{"formula": "monoclinic NaN3", "lab value": "NaN3 (R-3m): static permittivity = 6.4", "xc": "r2SCAN+D3(BJ)", "ε(0)": 4.5}